HSE06-D3(BJ)//r²SCAN+rVV10 run on low-cristobalite SiO₂(101) with 4.9 single silanol groups per square nanometre, reaction O-H* + NiCp2 → O-Ni(C5H5)* + CpH (first ligand exchange), 1.63 nm² cell (remark: r2SCAN+rVV10 missed its lab check on barriers) finished: activation energy with respect to the adsorbed reactant = 1.00 eV, E_TS − E(separated reactants) = 0.29 eV, backward barrier from the adsorbed products = 0.54 eV, overall kinetic barrier for reaction and desorption (largest cumulative climb between any state and a later one) = 1.13 eV